[PBEsol on r²SCAN+rVV10 geometries] Ruddlesden-Popper Sr3Ti2O7 with 2 Al for Ti and 1 O vacancy in 2 formula units, lowest arrangement found, stress-free, space group Cmmm, the ideal Ruddlesden-Popper cell's axes a ≤ b (remark: not checked against measurements): mean Born effective charge of Al along a = 3.92 e, mean Born effective charge of Al along b = 3.92 e, mean Born effective charge of Al along c = 2.04 e, mean Born effective charge of O along a = -2.51 e, mean Born effective charge of O along b = -2.51 e, mean Born effective charge of O along c = -2.49 e